First-principles data

Formula & Symmetry & Theory & Average imaginary part of the interband relative permittivity (800–2500 nm) \\
\hline
Ba2Ga3Ge & Fmmm & DFT (r2SCAN) & 16 \\
HfTa3N6 & P21/m & DFT (r2SCAN) & 9.9 \\
HfNiAs & Pnma & DFT (r2SCAN) & 27 \\
LuAlSi & Cmcm & DFT (r2SCAN) & 24 \\
Ti2Ir3Al2 & R-3m & DFT (r2SCAN) & 14 \\
Sr2Nb2O5N & P4/mmm & DFT (r2SCAN) & 0.17 \\
YbNiB4 & Pbam & DFT (r2SCAN) & 35 \\
ScIrSn & P63/mmc & DFT (r2SCAN) & 17 \\
Ag4AuZn4 & I4/mmm & DFT (r2SCAN) & 26 \\
Sr2Pd3As3 & Immm & DFT (r2SCAN) & 21 \\
MgVCo2 & P4/mmm & DFT (r2SCAN) & 25 \\
La2Ga2Se & R-3m & r²SCAN+rVV10 & 15 \\